Relaxed structures from a DFT study of a Si dangling bond (backed by two Si and one O) near the interface of Al2O3 on Si(001)

They can include metastable forms and reference structures, such as a clean host or a free molecule. Learned potentials proposed many of the starting structures, and made any amorphous part.

A reaction's end (Al54H4O93Si104), relaxed in r2SCAN:
255
Lattice="10.8885 0 0 0 10.8885 0 0.0498 0.3116 31.9149" pbc="T T T"
O 1.438 4.22 0.046
O 4.029 7.072 0.11
Si 8.367 2.573 0.544
Si 0.237 5.288 0.534
Si 5.105 5.904 0.538
Si 5.999 10.425 0.49
Si 7.727 8.752 0.634
Si 10.7 0.441 0.682
Si 2.554 3.171 0.707
Si 3.044 8.236 0.723
Si 6.865 1.327 1.84
Si 1.382 6.947 1.818
Si 6.8 6.963 1.843
Si 9.559 4.157 1.876
Si 9.492 9.685 1.871
Si 1.424 1.54 1.976
Si 4.102 4.324 1.986
Si 4.311 9.668 2.002
Si 2.836 0.138 3.24
Si 5.51 2.821 3.156
Si 8.198 5.577 3.167
Si 0.025 8.3 3.175
Si 8.204 0.12 3.346
Si 10.885 2.846 3.331
Si 2.705 5.642 3.319
Si 5.537 8.256 3.377
Si 6.85 4.2 4.548
Si 4.15 1.52 4.606
Si 9.55 6.942 4.569
Si 1.408 9.657 4.555
Si 9.559 1.484 4.689
Si 1.377 4.232 4.654
Si 4.102 6.944 4.679
Si 6.878 9.626 4.712
Si 0.064 0.106 5.972
Si 5.481 0.138 5.997
Si 2.763 2.855 5.977
Si 8.183 2.871 5.985
Si 5.487 5.543 5.954
Si 0.011 5.595 5.982
Si 2.737 8.318 5.985
Si 8.236 8.263 6.025
Si 1.406 1.476 7.345
Si 4.131 4.207 7.331
Si 9.549 4.223 7.35
Si 1.389 6.946 7.348
Si 6.842 1.499 7.361
Si 6.836 6.899 7.352
Si 9.601 9.645 7.351
Si 4.099 9.663 7.35
Si 2.746 0.115 8.726
Si 8.226 0.121 8.695
Si 0.021 2.836 8.696
Si 5.471 2.86 8.709
Si 2.771 5.569 8.682
Si 8.197 5.56 8.732
Si 0.045 8.298 8.726
Si 5.462 8.28 8.697
Si 4.117 1.487 10.049
Si 1.399 4.207 10.027
Si 6.85 9.643 10.038
Si 9.559 1.475 10.1
Si 6.841 4.192 10.092
Si 4.115 6.911 10.085
Si 9.558 6.95 10.069
Si 1.384 9.644 10.112
Si 5.518 0.152 11.379
Si 2.732 2.826 11.385
Si 0.043 5.574 11.38
Si 8.18 8.289 11.438
Si 8.173 2.814 11.471
Si 5.519 5.578 11.454
Si 2.736 8.256 11.451
Si 10.898 10.992 11.492
Si 4.139 4.148 12.705
Si 9.554 4.245 12.727
Si 4.178 9.652 12.675
Si 1.392 1.495 12.806
Si 1.346 6.893 12.824
Si 6.825 1.439 12.882
Si 6.889 6.929 12.864
Si 9.475 9.647 12.861
Si 2.812 5.487 14.039
Si 2.841 10.963 14.038
Si 10.842 2.889 14.092
Si 5.499 8.365 14.113
Si 5.437 2.843 14.178
Si 8.258 5.523 14.223
Si 10.78 8.22 14.189
Si 8.138 10.977 14.344
Si 4.186 6.894 15.297
Si 1.379 9.636 15.289
Si 1.443 4.145 15.396
Si 4.098 1.427 15.545
Si 6.807 4.211 15.53
Si 9.498 1.617 15.589
Si 9.513 6.864 15.759
Si 6.726 9.579 15.766
Si 0.485 0.551 16.44
Si 2.634 8.123 16.516
Si 2.179 2.229 16.589
Si 5.494 5.66 16.77
Si 0.504 5.768 16.774
Si 7.912 2.741 17.044
Si 5.586 0.389 17.082
O 1.553 7.002 17.151
Si 7.846 7.974 17.164
O 6.959 1.355 17.489
O 6.661 6.84 17.67
O 3.451 8.885 17.677
H 0.276 0.199 17.89
O 0.411 4.998 18.227
O 2.24 2.26 18.257
H 4.147 6.404 18.366
O 8.16 3.355 18.498
O 8.422 8.7 18.495
O 5.208 0.374 18.725
Al 1.127 3.553 19.241
O 4.428 6.924 19.155
Al 1.657 0.745 19.303
Al 7.026 0.922 19.379
Al 3.319 8.429 19.357
O 1.688 9.865 19.407
O 2.531 4.63 19.527
Al 6.103 6.215 19.479
O 8.78 0.615 19.597
O 0.384 1.972 19.689
O 5.573 4.58 19.81
O 7.809 5.696 19.835
Al 1.063 5.994 19.751
Al 8.628 9.67 19.972
Al 7.416 3.867 20.134
O 10.555 7.143 20.121
O 2.05 7.441 20.083
O 6.564 2.245 20.379
Al 0.762 8.692 20.439
O 6.892 10.197 20.358
Al 4.515 11.026 20.404
O 2.947 0.951 20.519
Al 3.968 4.42 20.473
O 4.438 9.264 20.486
Al 9.817 1.645 20.613
O 0.341 4.582 20.596
Al 8.967 6.666 20.701
O 10.175 9.654 20.809
O 9.027 3.164 21.144
Al 6.096 8.757 21.116
O 5.812 6.99 21.212
O 8.066 8.185 21.184
O 4.154 3.027 21.567
O 3.41 5.489 21.892
O 5.19 0.682 21.978
Al 2.89 1.852 22.05
O 10.579 0.96 22.055
Al 5.834 2.494 22.079
O 6.923 4.078 22.075
Al 10.379 4.467 22.105
O 1.355 9.209 22.148
O 9.02 5.702 22.228
O 1.595 3.056 22.385
Al 4.64 6.578 22.471
Al 10.651 10.076 22.541
O 6.229 9.159 22.849
Al 8.342 3.093 22.938
Al 2.178 4.651 22.875
O 7.34 1.681 22.953
O 0.706 5.609 23.003
Al 8.255 8.47 22.971
Al 6.667 10.948 22.987
Al 7.316 5.506 23.174
O 3.981 8.007 23.21
O 10.019 8.307 23.213
O 2.208 0.842 23.318
O 8.381 10.253 23.272
O 10.085 3.207 23.409
Al 2.421 8.775 23.431
Al 0.48 1.872 23.457
O 5.508 5.642 23.703
O 5.266 2.792 23.94
Al 0.049 6.982 23.952
O 7.64 7.133 23.951
Al 4.965 9.187 24.318
O 10.794 10.817 24.262
O 2.992 4.226 24.371
O 7.97 4.302 24.355
Al 4.754 4.33 24.586
O 1.49 7.817 24.588
O 5.711 10.858 24.556
O 3.19 9.728 24.785
Al 9.177 10.512 24.857
Al 2.128 0.468 25.084
Al 5.075 1.49 25.082
O 1.06 2.111 25.24
O 10.263 6.147 25.352
Al 8.895 5.044 25.628
O 3.443 1.615 25.671
Al 7.404 7.684 25.663
O 5.712 8.277 25.655
O 8.551 9.061 25.673
Al 2.341 3.213 25.794
O 8.572 0.629 26.19
Al 2.032 8.482 26.192
O 4.535 4.428 26.394
O 7.733 6.096 26.447
O 5.903 2.077 26.538
O 1.865 4.937 26.536
O 1.438 10.26 26.451
O 9.901 4.224 26.833
O 3.487 7.47 26.769
Al 0.304 5.774 26.915
Al 3.409 5.735 27.029
Al 7.363 1.401 27.171
O 0.814 7.551 27.166
Al 8.234 9.78 27.349
Al 5.194 8.131 27.431
Al 4.751 2.924 27.639
O 2.788 2.94 27.698
O 7.276 8.303 27.658
Al 0.426 10.87 27.777
O 9.938 9.74 27.939
Al 9.689 2.985 28.02
O 7.976 2.665 28.186
Al 7.634 6.605 28.179
O 7.056 10.91 28.198
O 5.688 6.58 28.284
O 10.631 1.528 28.354
O 4.695 9.454 28.38
O 9.457 6.902 28.523
Al 10.654 8.156 28.467
O 4.469 1.394 28.745
O 0.542 5.262 28.677
Al 1.934 4.226 28.836
O 3.343 5.312 28.811
Al 2.741 1.581 28.917
O 5.62 3.822 28.922
O 1.84 10.976 28.936
Al 5.465 10.786 29.115
O 7.986 5.24 29.299
Al 5.013 5.432 29.415
Al 7.289 3.66 29.533
Al 9.84 5.427 29.622
O 9.939 3.537 29.695
O 1.677 2.728 29.853
O 0.583 8.64 29.852
Al 10.89 2.101 30.193
Al 1.444 9.973 30.377
O 5.704 10.934 30.836
O 0.439 0.459 31.038
O 5.53 5.543 31.037
O 7.541 3.16 31.147
O 10.316 6.036 31.17
H 8.189 8.681 31.162
H 3.41 2.845 31.542
O 2.642 9.601 31.505
O 9.791 1.984 31.879

A reaction's end (Al54H4O93Si104), relaxed in r2SCAN:
255
Lattice="10.8885 0 0 0 10.8885 0 0.0498 0.3116 31.9149" pbc="T T T"
O 1.46 4.243 0.039
O 4.065 7.095 0.104
Si 0.25 5.299 0.527
Si 5.132 5.917 0.527
Si 6.022 10.432 0.493
Si 8.383 2.585 0.552
Si 7.762 8.77 0.635
Si 10.721 0.451 0.686
Si 2.579 3.192 0.691
Si 3.065 8.252 0.708
Si 6.892 1.336 1.846
Si 1.411 6.961 1.807
Si 6.835 6.974 1.833
Si 9.588 4.167 1.881
Si 9.524 9.7 1.88
Si 1.458 1.556 1.965
Si 4.133 4.338 1.977
Si 4.334 9.677 1.999
Si 2.876 0.162 3.237
Si 5.55 2.845 3.155
Si 8.238 5.599 3.167
Si 0.072 8.321 3.173
Si 8.244 0.142 3.35
Si 0.04 2.864 3.33
Si 2.745 5.663 3.311
Si 5.576 8.271 3.371
Si 4.197 1.542 4.603
Si 6.896 4.221 4.551
Si 1.425 4.252 4.649
Si 9.602 6.963 4.564
Si 1.459 9.676 4.557
Si 9.607 1.502 4.691
Si 4.148 6.958 4.679
Si 6.922 9.644 4.707
Si 0.12 0.13 5.975
Si 5.538 0.165 5.993
Si 2.819 2.882 5.973
Si 8.239 2.898 5.989
Si 0.069 5.622 5.979
Si 5.539 5.564 5.962
Si 2.797 8.342 5.989
Si 8.296 8.292 6.016
Si 1.469 1.503 7.34
Si 4.186 4.225 7.34
Si 9.613 4.253 7.348
Si 6.907 6.928 7.341
Si 6.901 1.523 7.364
Si 1.452 6.968 7.352
Si 4.169 9.688 7.351
Si 9.662 9.669 7.355
Si 2.819 0.148 8.721
Si 8.295 0.153 8.701
Si 0.096 2.871 8.691
Si 5.536 2.883 8.72
Si 2.837 5.596 8.695
Si 8.27 5.601 8.726
Si 0.115 8.326 8.73
Si 5.552 8.314 8.69
Si 1.467 4.229 10.048
Si 4.188 1.502 10.068
Si 9.636 1.518 10.092
Si 6.912 4.239 10.078
Si 4.214 6.943 10.068
Si 9.636 6.979 10.082
Si 1.467 9.677 10.103
Si 6.936 9.669 10.055
Si 5.598 0.168 11.402
Si 2.815 2.853 11.41
Si 8.253 2.88 11.447
Si 0.117 5.604 11.405
Si 2.853 8.298 11.421
Si 0.099 0.15 11.473
Si 5.606 5.62 11.459
Si 8.278 8.324 11.463
Si 4.234 4.185 12.717
Si 4.272 9.655 12.717
Si 1.469 1.516 12.826
Si 6.911 1.516 12.841
Si 9.601 4.295 12.76
Si 1.498 6.925 12.779
Si 6.976 6.964 12.885
Si 9.602 9.698 12.857
Si 0.023 2.928 14.098
Si 2.921 5.527 14.06
Si 0.118 8.288 14.122
Si 2.937 10.991 14.067
Si 5.544 2.893 14.191
Si 5.597 8.375 14.174
Si 8.242 0.198 14.27
Si 8.338 5.59 14.283
Si 1.518 4.185 15.39
Si 4.313 6.85 15.395
Si 1.559 9.634 15.375
Si 4.171 1.491 15.548
Si 9.579 1.659 15.599
Si 6.858 4.24 15.61
Si 9.746 6.999 15.642
Si 6.868 9.737 15.679
Si 0.576 0.573 16.417
Si 2.237 2.278 16.586
Si 2.776 8.048 16.613
Si 0.569 5.794 16.767
O 7.168 6.995 16.934
Si 5.868 5.929 16.963
Si 8.197 8.253 16.952
Si 5.652 0.437 17.051
Si 7.979 2.756 17.076
O 1.642 6.983 17.21
O 6.996 1.393 17.505
H 0.339 0.279 17.879
O 3.613 8.67 17.866
O 0.38 5.027 18.216
O 2.213 2.32 18.259
O 8.639 8.877 18.379
O 8.195 3.336 18.549
H 5.494 8.329 18.47
O 5.226 0.353 18.686
Al 1.074 3.59 19.234
O 6.054 7.977 19.174
Al 1.606 0.816 19.289
Al 7.019 0.946 19.391
O 1.578 9.898 19.42
O 2.483 4.675 19.543
Al 6.064 6.181 19.501
Al 3.004 8.79 19.473
O 8.757 0.633 19.606
O 0.336 2.01 19.681
O 7.758 5.651 19.807
Al 1.062 5.998 19.765
O 5.428 4.594 19.868
Al 8.564 9.681 19.952
O 10.527 7.119 20.136
O 2.042 7.471 20.091
Al 7.389 3.851 20.16
O 6.481 2.261 20.364
O 6.843 10.277 20.447
Al 4.54 11.083 20.4
O 2.922 0.965 20.478
Al 0.626 8.649 20.497
O 4.274 9.351 20.548
Al 9.782 1.655 20.621
Al 3.867 4.399 20.559
O 0.295 4.59 20.603
Al 8.913 6.63 20.678
O 10.085 9.638 20.828
Al 5.996 8.642 20.904
O 7.994 8.139 21.102
O 8.983 3.162 21.164
O 5.635 6.87 21.261
O 4.08 3.014 21.627
O 5.099 0.72 22
O 10.549 0.938 22.032
O 3.285 5.463 21.956
Al 2.843 1.799 22.068
Al 5.777 2.494 22.104
O 6.868 4.057 22.082
Al 10.311 4.442 22.109
O 8.953 5.68 22.209
O 1.265 9.189 22.152
O 1.536 3.003 22.412
Al 4.534 6.532 22.546
Al 10.536 10.06 22.555
O 6.164 9.1 22.734
O 7.296 1.642 22.91
Al 2.086 4.597 22.937
Al 8.133 8.44 22.896
Al 6.611 10.891 22.862
Al 8.286 3.063 22.961
O 0.622 5.57 23.039
Al 7.237 5.486 23.175
O 3.895 7.984 23.237
O 9.922 8.273 23.186
O 8.319 10.213 23.231
O 2.155 0.774 23.323
O 10.03 3.165 23.423
Al 2.353 8.788 23.439
Al 0.414 1.812 23.481
O 5.437 5.602 23.755
O 7.567 7.114 23.929
O 5.256 2.768 23.964
Al 10.86 6.977 23.953
O 10.681 10.831 24.249
Al 4.938 9.152 24.269
O 2.943 4.175 24.406
O 7.923 4.288 24.354
O 5.691 10.813 24.49
Al 4.706 4.281 24.622
O 1.409 7.827 24.584
O 3.154 9.707 24.801
Al 9.071 10.494 24.837
Al 2.132 0.444 25.1
Al 5.074 1.436 25.073
O 1.038 2.063 25.257
O 10.214 6.141 25.367
Al 8.854 5.027 25.628
Al 7.357 7.664 25.642
O 5.671 8.264 25.639
O 3.438 1.583 25.668
O 8.498 9.041 25.672
Al 2.308 3.17 25.821
O 8.515 0.606 26.192
Al 1.994 8.467 26.184
O 4.5 4.394 26.422
O 7.692 6.083 26.439
O 1.391 10.245 26.438
O 5.871 2.034 26.547
O 1.83 4.91 26.566
O 9.861 4.205 26.832
O 3.448 7.448 26.763
Al 0.267 5.764 26.92
Al 3.381 5.716 27.042
Al 7.33 1.377 27.195
O 0.784 7.537 27.173
Al 8.196 9.755 27.349
Al 5.159 8.116 27.42
Al 4.724 2.891 27.648
O 2.755 2.904 27.698
O 7.228 8.285 27.66
Al 0.384 10.861 27.762
O 9.903 9.725 27.941
Al 9.652 2.975 28.026
O 7.942 2.646 28.203
Al 7.598 6.591 28.171
O 7.029 10.884 28.218
O 5.644 6.554 28.268
O 10.594 1.517 28.355
O 4.664 9.431 28.386
O 9.421 6.895 28.526
Al 10.624 8.145 28.473
O 0.504 5.251 28.681
O 4.437 1.368 28.761
Al 1.897 4.211 28.822
O 3.311 5.288 28.823
Al 2.708 1.558 28.925
O 5.59 3.795 28.936
O 1.802 10.957 28.922
Al 5.438 10.76 29.126
O 7.955 5.228 29.294
Al 4.985 5.411 29.413
Al 7.26 3.65 29.547
Al 9.809 5.42 29.626
O 9.911 3.527 29.698
O 1.65 2.716 29.854
O 0.551 8.624 29.864
Al 10.865 2.091 30.19
Al 1.424 9.956 30.37
O 5.707 10.927 30.842
O 0.434 0.451 31.039
O 5.533 5.546 31.025
O 7.542 3.172 31.165
O 10.304 6.027 31.172
H 8.232 8.708 31.163
H 3.428 2.877 31.515
O 2.647 9.602 31.483
O 9.804 1.992 31.885

A reaction's end (Al54H4O93Si104), relaxed in r2SCAN:
255
Lattice="10.8885 0 0 0 10.8885 0 0.0498 0.3116 31.9149" pbc="T T T"
O 1.438 4.232 0.05
O 4.014 7.085 0.116
Si 8.355 2.576 0.55
Si 0.227 5.288 0.533
Si 5.088 5.914 0.536
Si 5.991 10.422 0.494
Si 7.72 8.752 0.642
Si 10.68 0.436 0.68
Si 2.55 3.176 0.704
Si 3.026 8.248 0.728
Si 6.852 1.33 1.842
Si 1.367 6.952 1.817
Si 6.787 6.965 1.845
Si 9.549 4.16 1.878
Si 9.478 9.689 1.882
Si 1.414 1.539 1.964
Si 4.09 4.332 1.987
Si 4.3 9.672 2.007
Si 2.824 0.144 3.239
Si 5.498 2.828 3.155
Si 8.187 5.58 3.167
Si 0.015 8.305 3.178
Si 8.189 0.126 3.349
Si 10.877 2.846 3.326
Si 2.691 5.648 3.318
Si 5.526 8.259 3.38
Si 6.839 4.204 4.548
Si 4.138 1.526 4.604
Si 1.365 4.235 4.649
Si 9.539 6.947 4.568
Si 1.399 9.662 4.556
Si 9.548 1.489 4.686
Si 4.089 6.948 4.679
Si 6.865 9.631 4.713
Si 0.052 0.112 5.969
Si 5.47 0.144 5.995
Si 2.752 2.862 5.973
Si 8.173 2.876 5.984
Si 5.473 5.546 5.953
Si 10.889 5.599 5.979
Si 2.728 8.323 5.987
Si 8.227 8.27 6.022
Si 1.394 1.484 7.338
Si 4.116 4.212 7.33
Si 9.539 4.229 7.346
Si 6.827 6.905 7.342
Si 1.379 6.951 7.346
Si 9.59 9.653 7.349
Si 6.831 1.504 7.359
Si 4.093 9.669 7.35
Si 2.735 0.123 8.717
Si 8.215 0.128 8.697
Si 10.9 2.843 8.692
Si 5.458 2.865 8.705
Si 2.758 5.574 8.685
Si 8.186 5.57 8.722
Si 0.036 8.307 8.72
Si 5.462 8.286 8.692
Si 4.101 1.492 10.044
Si 1.381 4.213 10.032
Si 6.846 9.646 10.043
Si 9.551 1.484 10.097
Si 6.83 4.204 10.079
Si 4.114 6.919 10.075
Si 9.544 6.963 10.059
Si 1.377 9.654 10.104
Si 5.498 0.151 11.371
Si 2.717 2.829 11.387
Si 0.021 5.592 11.375
Si 5.513 5.586 11.449
Si 2.741 8.269 11.433
Si 8.187 8.299 11.447
Si 10.895 0.113 11.486
Si 8.158 2.831 11.455
Si 4.133 4.151 12.696
Si 9.522 4.271 12.721
Si 4.163 9.66 12.686
Si 6.809 1.448 12.847
Si 1.382 1.496 12.814
Si 1.352 6.91 12.794
Si 6.882 6.939 12.861
Si 9.497 9.653 12.869
Si 2.797 5.5 14.012
Si 10.816 2.91 14.066
Si 5.503 8.383 14.114
Si 2.825 10.961 14.068
Si 5.418 2.827 14.159
Si 8.236 5.539 14.24
Si 10.853 8.248 14.192
Si 8.131 11.007 14.299
Si 4.122 6.943 15.275
Si 1.431 4.151 15.367
Si 1.401 9.663 15.392
Si 9.462 1.653 15.544
Si 6.753 4.195 15.52
Si 4.086 1.427 15.561
Si 9.567 6.901 15.712
Si 6.739 9.639 15.732
Si 0.412 0.585 16.452
Si 2.143 2.232 16.569
Si 2.654 8.132 16.629
Si 5.49 5.752 16.715
Si 0.52 5.775 16.752
Si 7.881 2.74 17.037
Si 5.575 0.39 17.113
Si 7.959 8.082 17.061
O 1.549 7.002 17.184
O 6.84 6.833 17.374
O 6.937 1.363 17.515
O 3.566 8.707 17.819
H 0.108 0.301 17.88
O 2.238 2.345 18.241
O 0.541 5.021 18.245
O 8.461 8.745 18.444
O 8.177 3.389 18.46
H 3.354 4.635 18.539
O 5.182 0.328 18.74
Al 6.317 6.137 19.054
Al 1.193 3.595 19.247
O 1.498 10.037 19.29
Al 1.679 0.845 19.353
Al 7.015 0.891 19.422
O 2.881 4.584 19.393
Al 3.748 8.227 19.473
O 8.776 0.631 19.619
O 5.413 7.535 19.577
O 0.401 2.068 19.707
O 7.928 5.714 19.702
Al 1.042 6.162 19.677
O 5.668 4.662 19.774
O 10.602 7.237 20.049
O 2.21 7.459 19.976
Al 8.605 9.674 19.979
Al 7.484 3.885 20.139
O 6.59 2.274 20.359
Al 0.839 8.821 20.374
O 6.85 10.175 20.363
O 3.003 1.004 20.521
Al 4.545 10.979 20.472
Al 9.833 1.657 20.618
Al 4.201 4.473 20.648
O 0.666 4.685 20.618
Al 9.002 6.718 20.649
O 4.31 9.292 20.767
O 10.159 9.649 20.813
O 9.11 3.243 21.082
O 8.063 8.181 21.126
Al 6.081 8.477 21.061
O 4.237 3.052 21.632
O 3.464 5.506 21.943
O 6.112 6.732 21.872
O 5.212 0.729 22.01
O 10.61 0.959 22.038
O 6.941 4.081 22.045
Al 2.977 1.848 22.089
Al 5.913 2.479 22.107
Al 10.454 4.514 22.052
O 9.11 5.733 22.119
O 1.378 9.221 22.108
O 1.661 3.049 22.37
Al 10.634 10.057 22.532
Al 4.663 6.508 22.775
O 6.266 9.151 22.808
O 7.428 1.69 22.903
Al 8.377 3.173 22.933
Al 2.203 4.64 22.912
Al 8.22 8.471 22.945
Al 6.709 10.934 22.945
O 0.752 5.623 23.024
Al 7.184 5.634 23.063
O 10.013 8.31 23.178
O 2.236 0.839 23.321
O 10.141 3.237 23.347
O 3.974 7.99 23.299
O 8.411 10.249 23.273
Al 0.511 1.875 23.432
Al 2.433 8.82 23.424
Al 0.048 7.005 23.939
O 5.319 2.726 23.986
O 5.487 5.572 23.998
O 7.718 7.141 23.993
O 7.998 4.391 24.258
Al 5.009 9.187 24.303
O 10.812 10.803 24.252
O 3.01 4.166 24.397
O 5.771 10.839 24.546
O 1.475 7.869 24.576
Al 4.762 4.206 24.71
O 3.213 9.761 24.784
Al 9.193 10.506 24.866
Al 2.128 0.458 25.087
Al 5.08 1.423 25.115
O 1.06 2.097 25.231
O 10.279 6.171 25.348
Al 8.887 5.088 25.571
O 3.445 1.596 25.7
Al 7.426 7.685 25.668
O 5.734 8.284 25.663
O 8.57 9.07 25.714
Al 2.328 3.191 25.828
O 8.601 0.638 26.202
Al 2.03 8.47 26.193
O 4.488 4.339 26.486
O 1.859 4.925 26.534
O 7.737 6.096 26.456
O 1.434 10.25 26.454
O 5.884 2.023 26.582
O 9.88 4.233 26.797
O 3.486 7.444 26.765
Al 0.296 5.76 26.906
Al 3.395 5.711 27.058
Al 7.374 1.382 27.179
O 0.823 7.537 27.181
Al 5.193 8.11 27.423
Al 8.242 9.758 27.382
O 2.726 2.898 27.735
Al 4.726 2.87 27.683
O 7.274 8.29 27.692
Al 0.412 10.868 27.764
Al 9.684 2.994 27.988
O 9.946 9.728 27.984
O 7.974 2.661 28.18
Al 7.63 6.59 28.18
O 7.063 10.897 28.217
O 10.629 1.534 28.337
O 5.669 6.547 28.272
O 4.694 9.431 28.38
O 9.457 6.886 28.529
Al 10.663 8.133 28.487
O 0.527 5.228 28.674
O 4.43 1.36 28.778
O 3.323 5.282 28.842
Al 2.701 1.547 28.95
Al 1.914 4.194 28.873
O 5.608 3.782 28.957
O 1.802 10.942 28.951
Al 5.459 10.762 29.118
O 7.969 5.233 29.309
Al 5.006 5.404 29.418
Al 7.291 3.644 29.532
Al 9.826 5.413 29.618
O 9.912 3.522 29.684
O 1.651 2.697 29.904
O 0.579 8.572 29.899
Al 10.853 2.082 30.181
Al 1.402 9.941 30.388
O 5.7 10.916 30.84
O 0.383 0.429 31.032
O 5.516 5.552 31.041
O 7.528 3.158 31.155
O 10.297 6.015 31.171
H 8.187 8.683 31.173
H 3.419 2.86 31.545
O 2.613 9.623 31.525
O 9.776 1.986 31.887
